Calculated properties

- clean Cu(100) single-crystal surface, ordered monolayer of the phosphonic acid C18H39O3P (R-PO(OH)2 → RPO3H* + ½ H2, R = octadecyl), surface density 3.94 molecules per nm², 1 in each cell: rev-vdW-DF2 (remark: this kind of calculation missed its lab check; such tilts were far too large) polar angle of the tail axis measured from the substrate normal 48 deg
- clean Ru(0001) single-crystal surface, ordered monolayer of the thiol C6H6S (R-SH → RS* + ½ H2, R = phenyl), surface density 3.17 molecules per nm², 1 in each cell: rev-vdW-DF2 (remark: this kind of calculation missed its lab check; such tilts were far too large) polar angle of the tail axis measured from the substrate normal 64 deg
- bare (001) surface of the monoclinic polymorph of WO$_3$, ordered monolayer of the amine C10H6F17N (R-NH2 → RNH2*, R = 1H,1H,2H,2H-perfluorodecyl), surface density 1.84 molecules per nm², 1 in each cell: rev-vdW-DF2 (remark: this kind of calculation missed its lab check; such tilts were far too large) polar angle of the tail axis measured from the substrate normal 63 deg
- clean Mo(110) single-crystal surface, ordered monolayer of the thiol C12H26S (R-SH → RS* + ½ H2, R = dodecyl), surface density 3.58 molecules per nm², 1 in each cell: rev-vdW-DF2 (remark: this kind of calculation missed its lab check; such tilts were far too large) polar angle of the tail axis measured from the substrate normal 49 deg